{"formula": "Co₇Rh", "sg": "I4/mmm", "xc": "TM", "net magnetization [μB per atom]": 1.72}
{"formula": "HfFe₂Pd₉", "sg": "P4/mmm", "case": "-1% (110) biaxial strain", "xc": "HSE12s", "net magnetization [μB per atom]": 0.77}
{"formula": "full-Heusler Co₂FeSi", "case": "uniaxial strain ε = -1.5% along [111]", "xc": "r2SCAN", "net magnetization [μB per atom]": 1.50, "experiment": "unstrained Co2FeSi (Fm-3m): saturation moment per atom = 1.49 μB (at 4.2 or 5 K)"}
{"formula": "MnFe₂Ni", "sg": "P4/mmm", "xc": "LDA", "remark": "doubtful", "net magnetization [μB per atom]": 0.60}
{"formula": "Cr3Pt13", "sg": "Amm2", "case": "on the lattice of Cr3Ir13", "xc": "PBEsol", "net magnetization [μB per atom]": 0.38}
{"formula": "FeNiLi₂", "sg": "P4mm", "xc": "PBEsol", "net magnetization [μB per atom]": 0.67}
{"formula": "Co₄CuIn", "sg": "F4̄3m", "xc": "PBEsol", "net magnetization [μB per atom]": 1.04}
{"formula": "Mg2GdCu", "sg": "I4/mmm", "xc": "LDA+U", "net magnetization [μB per atom]": 0.00}
{"formula": "Ni3Pt4Cu", "sg": "P4/mmm", "case": "at 10 GPa", "xc": "r2SCAN", "net magnetization [μB per atom]": 0.50}
{"formula": "Fe6CoPt2Ru", "sg": "P4mm", "xc": "r2SCAN", "net magnetization [μB per atom]": 1.96}
{"formula": "Ta₂WFe", "sg": "P4/mmm", "case": "ferromagnetic (100) sheets with alternating magnetization", "xc": "r2SCAN-L", "net magnetization [μB per atom]": 0.00}
{"formula": "Eu₃HgSTe₃", "sg": "R3m", "xc": "LDA+U", "net magnetization [μB per atom]": 2.63}